Formula	Space group	Case	Method	E_surf [J m⁻²]
RhPt3(213) surface	I4/mmm	-	r2SCAN	2.0
HoFe4Al8(211) surface	I4/mmm	-	r2SCAN	1.9
BeGeAsP	Cc	(010) surface	r2SCAN	1.0
Sc2RhIn(102) surface	P4/mmm	-	r2SCAN	1.2
trirutile Bi2MgO6(201) surface	-	-	r2SCAN	1.0
Fe4Ni5(105) surface	I4/mmm	-	r2SCAN	2.5
alpha-TiAu(001) surface	-	-	PBEsol	1.7
Sc2NiIr5B2(211) surface	P4/mbm	non-spin-polarized	r2SCAN	2.4